DFT results

monoclinic gallia, defect pair of a Zr-on-Ga substitution and an interstitial H atom, charge 0, on the Ga site with 6 O at 1.94 to 2.07 Å by r2SCAN meta-GGA (remark: such values missed their lab check, which had only other elements) => initial-state Ga 2p binding-energy shift from the perfect crystal (mean over 2 atoms 2.3 Å from the defect's centre) -0.09 eV, initial-state Ga 2p binding-energy shift from the perfect crystal (one atom 3.0 Å from the defect's centre) 0.09 eV, initial-state Ga 2p binding-energy shift from the perfect crystal (mean over 2 atoms 3.5 Å from the defect's centre) -0.14 eV, initial-state Ga 2p binding-energy shift from the perfect crystal (one atom 3.8 Å from the defect's centre) 0.13 eV, initial-state Ga 2p binding-energy shift from the perfect crystal (one atom 3.9 Å from the defect's centre) 0.00 eV, initial-state Ga 2p binding-energy shift from the perfect crystal (one atom 4.2 Å from the defect's centre) -0.16 eV